HSE06 + SOC run on Pb3 Sn1 Te4 in Pm3̄m, No. 221 finished: intrinsic Seebeck coefficient at 300 K with DOS scattering = -30 uV/K, intrinsic Seebeck coefficient at 600 K with DOS scattering = -15 uV/K, intrinsic Seebeck coefficient at 900 K with DOS scattering = -18 uV/K
HSE06 + SOC run on Bi1 F1 S2 Sr1 in P4/nmm, No. 129 finished: intrinsic Seebeck coefficient at 300 K with DOS scattering = -579 uV/K
HSE06 + SOC run on Mo1 S2 in P6₃/mmc, No. 194 finished: intrinsic Seebeck coefficient at 900 K with DOS scattering = 445 uV/K
r2SCAN + SOC run on AgBiSeS in P63mc (remark: The undoped crystal's own electrons and holes change the coefficient by 10 μV/K or more up to 10¹⁹ per cm³ at 600 K and up to 10²⁰ at 900 K, and the second set's often at heavier doping and lower temperature too. Those values, of which some even have their sign reversed, hang on the gap, and on giving electrons and holes the same relaxation time. r2SCAN usually makes a gap too narrow. HSE06 gives these bands a gap of 0.85 eV) finished: intrinsic Seebeck coefficient at 300 K with DOS scattering = -966 uV/K
r2SCAN + SOC run on Cd1 Mg6 O8 Zn1 in P4/mmm, No. 123 finished: intrinsic Seebeck coefficient at 900 K with DOS scattering = -904 uV/K
HSE06 + SOC run on In1 Pt2 Sb1 Ti2 in I4̄2d, No. 122 finished: intrinsic Seebeck coefficient at 600 K with DOS scattering = -68 uV/K, intrinsic Seebeck coefficient at 900 K with DOS scattering = -62 uV/K
HSE06 + SOC run on As1 Ba2 Mg1 P1 in Cmc2₁, No. 36 finished: intrinsic Seebeck coefficient at 600 K with DOS scattering = -692 uV/K
r2SCAN + SOC run on P2 S6 Sn2 in P2₁/c, No. 14 finished: intrinsic Seebeck coefficient at 900 K with DOS scattering = -954 uV/K
HSE06 + SOC run on As1 Na1 S2 in P2₁/c, No. 14 finished: intrinsic Seebeck coefficient at 900 K with DOS scattering = -1098 uV/K
HSE06 + SOC run on Ge1 Se1 Sn4 Te4 in R3m, No. 160 finished: intrinsic Seebeck coefficient at 600 K with DOS scattering = 45 uV/K
r2SCAN + SOC run on PbCl2-type ThS₂ in Pnma, No. 62 finished: intrinsic Seebeck coefficient at 600 K with DOS scattering = -160 uV/K
r2SCAN + SOC run on CdC₆O₄Cl₂·3H₂O in C2/c, No. 15 (remark: The undoped crystal's own electrons and holes change the coefficient by 10 μV/K or more up to 10¹⁸ per cm³ at 900 K, and the second set's often at heavier doping and lower temperature too. Those values hang on the gap, and on giving electrons and holes the same relaxation time. r2SCAN usually makes a gap too narrow. HSE06 gives these bands a gap of 2.11 eV; The holes are so heavy that they may hop rather than move in bands, which the calculation assumes) finished: intrinsic Seebeck coefficient at 600 K with DOS scattering = 414 uV/K